{"formula": "nickel germanide Ni2Ge", "sg": "P6_3/mmc, #194", "xc": "LDA (VWN)", "theoretical band gap [eV]": 0.00}
{"formula": "As2O5", "sg": "Fdd2", "case": "+2.4% biaxial strain in the (100) plane, other dimensions held", "xc": "GGA-PBEsol", "theoretical band gap [eV]": 2.07}
{"formula": "InSe", "case": "sheet", "xc": "HSE06@PBE", "theoretical band gap [eV]": 2.40}
{"formula": "ordered In0.25Ga0.75Sb", "sg": "R3m, #160", "case": "external pressure of 2 GPa", "xc": "HSE06", "theoretical band gap [eV]": 0.37, "experimental value": "In0.25Ga0.75Sb (alloy, F-43m) at ambient pressure: band gap 0.5 eV (polycrystal, 300 K, electrical and optical)"}
{"formula": "TiWO5", "sg": "I4mm", "xc": "HSE06", "theoretical band gap [eV]": 1.99}
{"formula": "As2SeTe2", "sg": "R3m, #160", "xc": "PBE+D4", "remark": "doubtful: the k-points may have missed a band edge, or a crossing of bands", "theoretical band gap [eV]": 0.21, "experimental value": "As2SeTe2 (amorphous): optical gap 0.83 eV (298 K, photon energy where absorption coefficient is about 8 cm-1, optical transmission)"}
{"formula": "stannite CdCu2Se4Sn", "case": "+3% equibiaxial strain in (001), other strain components zero", "xc": "GGA-PBE", "theoretical band gap [eV]": 0.00, "experimental value": "unstrained CdCu2Se4Sn (stannite, I-42m): band gap 0.9 eV (298 K)"}
{"formula": "titanium silicide TiSi", "sg": "Cmmm, #65", "case": "-3% strain applied along the [001] axis", "xc": "r2SCAN+rVV10", "theoretical band gap [eV]": 0.00, "experimental value": "unstrained TiSi (Pnma): band gap 0 eV (metallic, no gap)"}